crystal; symmetry; system; method; remark; result
amorphous phase of In-Ga-Zn-O with 1:2:1 cation stoichiometry; -; "O atom (neighbours Zn at 1.91 Å (which has 4 O), Ga at 1.94 Å (4 O), Zn at 2.14 Å (5 O), In at 2.15 Å (6 O); 3.27 Å from the defect) at an O vacancy with two H 2.4 and 2.7 Å away (charge +1; as H2; the missing O was bonded to 1 In, 1 Ga and 1 Zn; the metals nearest to the vacant site are Ga at 2.0 Å, Zn at 2.0 Å, In at 2.9 Å, Ga at 3.1 Å and Ga at 3.2 Å)"; HSE06 on r²SCAN geometries; "not checked against measurements; a learned potential made the glass; this form is never the stable one in HSE06"; "Fermi contact coupling A_iso of ¹⁷O -27.0 MHz; principal value of A(¹⁷O) with the smallest magnitude -19.2 MHz; principal value of A(¹⁷O) with the second-largest magnitude -19.3 MHz; principal ¹⁷O HFCC (largest in magnitude) -42.5 MHz"
fluorinated α-Al2O3(0001), with 15.3 bridging F per nm²; -; A = 1.37 nm² per surface cell; HSE06//r²SCAN+rVV10; -; "E_HOMO of the slab's top half (vs. vacuum level) -10.19 eV; conduction band edge of the slab's upper half on the absolute (vacuum) scale -1.50 eV"
amorphous indium zinc oxide with an atomic In:Zn ratio of 1:2; -; "In atom (bonded to 4 O; to 5 O without the defect; 1.85 Å from the defect) at an O vacancy with one H 2.6 Å away (charge -1; as H on metal; the missing O was bonded to 2 In and 1 Zn; the metals nearest to the vacant site are Zn at 1.7 Å, In at 1.7 Å, In at 1.9 Å, In at 3.2 Å and Zn at 3.7 Å)"; LAK on r²SCAN geometries; "such values missed their lab check, which had only other elements; a learned potential made the glass; metals trap two of the electrons, and in HSE06 such forms are almost never as stable as charge +1"; quadrupole coupling constant C_Q of ¹¹⁵In -126 MHz
low-density amorphous structure of InGaZnO₄ at 4.75 grams per cubic centimetre; -; O atom (neighbours In at 2.05 Å (which has 4 O), In at 2.08 Å (5 O), In at 2.12 Å (6 O)), defect-free, melt-quenched sample 8, broadened by 1 eV, energy scale aligned to the experimental peak of ZnO; LAK with a full core hole on r²SCAN geometries; "such values missed their lab check; a learned potential made the glass"; "X-ray absorption onset E_onset at the O K edge (0.25 Mb criterion) 531.09 eV; O K-edge XAS intensity-weighted average energy (IWAE, 528–548 eV) 538.19 eV; energy of the 1st of 4 peaks in the oxygen K-edge X-ray absorption spectrum 533.6 eV; O K-edge NEXAFS peak energy (2nd peak out of 4) 535.9 eV; E_peak (O K-edge absorption, peak 3 of 4) 540.6 eV; photon energy of the 4th of 4 absorption maxima at the oxygen K edge 542.6 eV"
Li atom dissolved interstitially in amorphous TiB₂; -; relaxation started from the biggest holes in the network, averaged over sites; RPBE on r²SCAN geometries; "not checked against measurements; a learned potential made the glass; the glass settled further at some sites"; E_sol (ref. bulk Li) -0.20 eV
amorphous Ga-Zn oxide (Ga:Zn = 2:1); -; O atom (neighbours Ga at 1.84 Å (which has 5 O), Zn at 1.90 Å (4 O), Zn at 1.93 Å (3 O)), defect-free, quenched sample 8, 1 eV broadening, energy scale calibrated to ZnO's measured peak; r²SCAN with a full core hole; "not checked against measurements; a learned potential made the glass"; height of the only peak in the O K-edge absorption cross-section 1.26 Mb
Ga₂SSe₂ monolayer, α-In₂Se₃ structure, sulfur-gallium-selenium-gallium-selenium from the bottom; -; top-tetrahedral reversed form strained to the lattice of the bottom-tetrahedral polar form; HSE06 on r²SCAN+rVV10 geometries; not checked against measurements; "valence-band maximum (VBM) aligned to the vacuum above the slab (at a fraction 0.22 of the Γ→M line) -5.312 eV; CBM energy at the Γ point referenced to the top-surface vacuum level -3.184 eV"
Si; -; gold–antimony defect pair (Au_Si–Sb_Si), charge 0, spin 1, about C3v symmetry, nucleus: Si with 3 Si at 2.33 to 2.35 Å and 1 Sb at 2.53 Å, 4.17 Å from the atom with the most spin, mean of 3 alike; DD-PBE0 on HSE06 geometries; the ground state is unsure; atomic spin population (Voronoi partitioning) 0.016 electrons
gaseous Co(C15H23Si2)(cod) (C15H23Si2 has SMILES C[Si](C)(C)c1cc([Si](C)(C)C)[c-]2ccccc12); -; of the crystal in space group P21/c, Z = 4 (primitive cell); rev-vdW-DF2; -; "total dipole moment μ_tot 0.36 D; ⟨Co–C⟩ 2.064 Å"
reaction Rh(C2H4)2(acac)* → Rh(C2H4)2* + acac* on Rh(211) precovered with 11.2 H per nm²; -; 1.78 nm² cell, acac: acetylacetonate; RPBE//rev-vdW-DF2; -; "apparent activation barrier, referenced to the gas-phase reactant 1.15 eV; change in transition-state energy from the clean surface, with both energies relative to the gas 1.02 eV"
β-Ga₂O₃; -; magnesium–gallium defect pair (Mg_Ga–Gaᵢ), charge +1, spin 1/2, on the Ga site with 6 O at a mean 2.00 Å, about C1 symmetry, nucleus: Ga with 4 O at 1.82 to 2.21 Å and 1 Ga at 2.48 Å, part of the defect and with the most spin; r²SCAN on HSE06 geometries; "this charge is never the stable one; the isotropic part lacks core polarization; in a test radical the isotropic part was over 25% off the all-electron value"; "A_iso(⁶⁹Ga) 2234 MHz; dipolar hyperfine coupling T(⁶⁹Ga) (A∥ = A_iso + 2T) 71.3 MHz"
amorphous indium gallium oxide with an atomic In:Ga ratio of 1:2; -; "Ga atom (neighbours O at 1.81, 1.84, 1.85 and 1.85 Å; nearest metal In at 3.07 Å; 2.44 Å from the defect) at interstitial H (charge +1; as a hydroxyl; nearest metals Ga at 2.4 Å, In at 2.8 Å, Ga at 2.8 Å, In at 3.0 Å and Ga at 3.1 Å)"; r2SCAN meta-GGA; "not checked against measurements; a learned potential made the glass; without the cell's charged background, about 0.2 eV higher per unit of positive charge; with the core hole its sign may differ"; "ΔEB(Ga 1s, initial state) with respect to the pristine-film Ga average 0.07 eV; Ga 1s BE shift (initial state only, same atom, defective minus pristine) 0.53 eV"
H_int in a-InGaSnZnO, In:Ga:Sn:Zn = 2:1:1:2; -; N = 145 atoms, sample 2; HSE06 hybrid DFT; "a learned potential made the glass; not checked against measurements; the RPA puts such levels lower in energy"; (+1/-1) transition level below the conduction band minimum (most stable site for each charge state, hydride only for charge -1) -1.25 eV
AlN; -; germanium–oxygen defect pair (Ge_Al–O_N), charge -1, spin 1/2, about C1 symmetry, nucleus: N with 3 Al at 1.82 to 1.84 Å, 2.33 Å from the atom with the most spin; r²SCAN on HSE06 geometries; "this charge is never the stable one; in a test radical the isotropic part was over 25% off the all-electron value"; "¹⁴N isotropic hyperfine coupling constant 63.0 MHz; ¹⁴N anisotropic hyperfine constant b (A∥ = a + 2b) 5.87 MHz"
amorphous indium zinc oxide with an atomic In:Zn ratio of 2:1; -; "In atom (bonded to 6 O; to 5 O without the defect; 3.38 Å from the defect) at an O vacancy holding two H (charge +2; as one H on metal and a hydroxyl; the missing O was bonded to 1 In and 2 Zn; nearest metals Zn at 1.7 Å, In at 2.1 Å, Zn at 2.5 Å, In at 3.4 Å and In at 3.5 Å)"; r2SCAN meta-GGA; "not checked against measurements; a learned potential made the glass; without the cell's charged background, about 0.2 eV higher per unit of positive charge; with the core hole its sign may differ"; "ΔEB(In 1s, initial state) with respect to the pristine-film In average 0.47 eV; In 1s BE shift (initial state only, same atom, defective minus pristine) 0.05 eV"
gaseous TiH(iPr)3; -; name: hydridotriisopropyltitanium; B2GP-PLYP-D3(BJ)//ωB97X-D3(BJ); "not checked against measurements; spin-contaminated"; vertical IP 8.44 eV
flat-held layered hexagonal ZnO containing S substituents on 2.08% of anion sites; -; σ = 0, Zn₄₈O₄₇S supercell; r²SCAN+rVV10; -; "volume per cation 22.72 Å3; lattice constant ratio (c/a) 1.309"
amorphous phase of In-Ga-Zn-O with 2:1:2 cation stoichiometry; -; "Ga atom (with a share of the trapped electrons; neighbours O at 1.92, 1.94 and 2.01 Å; nearest metal Zn at 2.49 Å; 1.58 Å from the defect) at an O vacancy (charge 0; the missing O was bonded to 2 In, 1 Ga and 1 Zn; nearest metals Zn at 1.5 Å, Ga at 1.6 Å, In at 2.7 Å, In at 2.7 Å and Zn at 3.2 Å)"; LAK on r²SCAN geometries; "such values missed their lab check; a learned potential made the glass"; "⁷¹Ga quadrupolar coupling constant C_Q -16.1 MHz; ηQ 0.56"
wurtzite Al₀.₆₇Sc₀.₃₃N carrying Hf on the cation sublattice at 4.17% site occupancy and C on the anion sublattice at 4.17% site occupancy; -; zero stress, one Al₃₀Sc₁₆Hf₂C₂N₄₆ SQS supercell, best unconstrained minimum-energy path found for switching 48 f.u.; HSE06 on r²SCAN+rVV10 geometries; -; calculated energy gap (at the transition state) 2.8 eV
C; Fd-3m; S on C's site next to interstitial H, net spin 1 μB at charge 0 and 0 μB at charge -1; DD-r²SCAN; such barriers missed their lab check, and real ones can be far lower; "ΔEb for electron capture, q = 0 (classical, from potential energy curves along the configuration coordinate) 0.01 eV; Marcus electron-capture barrier, q = 0 0.01 eV"
m-HfO₂; -; titanium–lithium defect pair (Ti_Hf–Liᵢ), charge -1, spin 1, about C1 symmetry, nucleus: Ti with 7 O at 2.09 to 2.38 Å and 1 Li at 2.31 Å, part of the defect and with the most spin; HSE06 hybrid DFT; "transition-metal guests' couplings missed their lab check; much of the isotropic part may be the PAW potential's error; the orbital term is left out, and may be large"; isotropic hyperfine parameter a for ⁴⁷Ti 39.2 MHz
cubic La₂O₃; -; tungsten interstitial; DD-RSH-CAM; -; nearest-neighbor W-O distance (charge state 0) 2.33 Å
solid Mo(C6H8N)3 (C6H8N has SMILES Cc1ccc(C)[n-]1); -; molecular crystal, space group P21/c, Z = 8 in the primitive cell; PBE0-D4//rev-vdW-DF2; the same calculation in rev-vdW-DF2 missed its lab check on differences between like compounds; "sublimation energy at 0 K without ZPE 115.1 kJ/mol; Δ_subH at 298 K (approximated by static Δ_subE − 2RT) 110.1 kJ/mol; ΔE_disp (D4 part of the static sublimation energy) 113.8 kJ/mol"
MgO; -; boron–titanium defect pair (B_Mg–Ti_Mg), charge 0, spin 3/2, about C1 symmetry, nucleus: Mg with 6 O at 2.02 to 2.12 Å and 1 B at 2.53 Å, 4.26 Å from the atom with the most spin; HSE06 hybrid DFT; "a state with opposed spins is lower; the ground state is unsure; the isotropic part lacks core polarization"; "magnesium-25 hyperfine interaction along the principal axis of weakest coupling -1.23 MHz; intermediate-magnitude principal value of the ²⁵Mg hyperfine tensor -1.29 MHz; largest-magnitude principal value of the ²⁵Mg hyperfine tensor -1.48 MHz"
monoclinic O₂Zr; P2₁/c; substitutional platinum on the zirconium site, charge -3, spin 1/2, about C1 symmetry, nucleus: Zr with 7 O at 2.08 to 2.31 Å and 1 Pt at 2.79 Å, 2.79 Å from the atom with the most spin; HSE06 hybrid DFT; "not checked against measurements; this charge is never the stable one"; "⁹¹Zr quadrupole coupling constant CQ 18.0 MHz; quadrupolar asymmetry parameter ηQ 0.68"
amorphous phase of In-Ga-Zn-O with 3:1:1 cation stoichiometry; -; O atom (bonded to 3 In and 1 Ga at 1.89 to 2.40 Å), no defects, quench #6; LAK on r²SCAN geometries; "such values missed their lab check; a learned potential made the glass"; ¹⁷O quadrupolar coupling constant C_Q -2.94 MHz
Ir(111) (clean surface); -; ordered monolayer of the amine C18H39N (R-NH2 → RNH2*, R = octadecyl), coverage 3.93 molecules nm⁻², 1 per surface cell; r²SCAN+rVV10 on rev-vdW-DF2 geometries; "not checked against measurements; a thicker slab probably binds a little more strongly"; grafting energy per molecule from the vapour onto the ungrafted surface (favourable when negative) -2.85 eV
missing oxygen atom in amorphous In-La oxide with an In-to-La atomic ratio of 5:1; -; site-averaged; DD-PBE0 + transition-state theory with r²SCAN prefactors; "a learned potential made the glass; not checked against measurements; leaves out hops that are too fast for the theory, which lowers the mean"; "log10 rate constant (s⁻¹) at 100 °C for the lowest-barrier vacancy migration step, q = +2 7.3; log10 rate constant (s⁻¹) at 250 °C for the lowest-barrier vacancy migration step, q = +2 8.9"
N diffusion along the Σ9 (221)[11̄0] STGB in bcc Mo; -; -; DFT (PBEsol); the same calculation in r2SCAN missed its lab check; "diffusion barrier of interstitial N along [11̄0] 1.41 eV; diffusion barrier of interstitial N along [114̄] 2.22 eV"
clean InP(110); -; "reaction Te(C2H5)2(g) → TeC2H5* + C2H5* (dissociative adsorption; TeC2H5 goes to the In atom and C2H5 to the P atom) at two bonded surface atoms (bare In and bare P), 1.47 nm² cell"; transition-state theory on rev-vdW-DF2//r²SCAN+rVV10; r2SCAN+rVV10 missed its lab check on barriers; "lg(k/s⁻¹) for passage over the barrier from the adsorbed state at 400 °C 0.8; lg(k/s⁻¹) for passage over the barrier from the adsorbed state at 550 °C 3.3; lg(k/s⁻¹) for passage over the barrier from the adsorbed state at 700 °C 4.9"
α-cristobalite SiO2(101) with 4.9 single silanols per nm²; -; "reaction O-Sn(NMe2)3* + N2H4 → O-Sn(NMe2)2(NHNH2)* + HNMe2 (co-reactant's ligand exchange; following O-H* + Sn(NMe2)4 → O-Sn(NMe2)3* + HNMe2; the grafted Sn is bonded to one O of the surface), 1.63 nm² cell"; HSE06-D3(BJ)//r²SCAN+rVV10; "r2SCAN+rVV10 missed its lab check on barriers; a barrierless path may exist"; "forward barrier from the adsorbed state 0.10 eV; ΔETS (vs. separated reactants) -0.69 eV; back-reaction barrier from the surface-bound products 0.02 eV; maximum rise in energy from any state to a later one on the full reaction and desorption profile 0.68 eV"
AlAs; F-43m; As on Al's site at the As core of the perfect 60° dislocation, Burgers vector 1/2⟨110⟩, line along ⟨110⟩, glide plane (111), core structure: glide set, with a 5/7 ring and a single period, one defect per 16.1 Å of line; r2SCAN meta-GGA; -; "shortest interatomic distance from As in the bulk crystal (charge state +1) 2.55 Å; Löwdin atomic charge on As in the bulk (q = +1) 0.25 e; m_Hirshfeld(As) in the bulk, q = +1 0.07 Bohr magnetons"